First-principles data

ordered Ga0.5In1.5O3 [Cm], biaxially strained by +1.6% in the (001) plane / LDA (remark: doubtful) / hole mass (harmonic mean over directions): 1.536 m_e
ilmenite-type MnNiO3 / PBE+U / hole mass (harmonic mean over directions): 1.335 m_e / largest spin moment on one atom: 2.925 μB [observed: ordered moment = 2.2 μB (for Mn, neutron diffraction)]
magnesiochromite (MgCr2O4), -0.8% uniaxial deformation along [111] / PBEsol (remark: not the ground state) / hole mass (harmonic mean over directions): 3.090 m_e / largest spin moment on one atom: 2.835 μB / energy relative to the unstrained cell: 0.566 meV/atom / uniaxial stress, positive in tension: -1.970 GPa [observed: unstrained MgCr2O4 (Fd-3m): ordered moment = 2.63 μB (for Cr, 4.2 K)]
NaI [Fm-3m] / PBE+D3 / hole mass (harmonic mean over directions): 0.764 m_e
Si2GeN4 [P2_1/m], +2% uniaxial deformation along [010] / PBE / hole mass (harmonic mean over directions): 1.049 m_e
Hf2ZrTiO8 [P2/m], +0.5% uniaxial strain along [001] / PBEsol / hole mass (harmonic mean over directions): 2.005 m_e / energy relative to the unstrained cell: 0.106 meV/atom / uniaxial stress, positive in tension: 0.675 GPa
olivine Mg2SiO4, -1.5% uniaxial deformation along [100] / PBEsol / hole mass (harmonic mean over directions): 2.056 m_e / energy relative to the unstrained cell: 1.361 meV/atom / uniaxial stress, positive in tension: -2.561 GPa
ordered Mg0.75Zn0.25Se [P4/mmm] / LDA (remark: doubtful: the gap is so narrow that the bands may be inverted) / hole mass (harmonic mean over directions): 0.474 m_e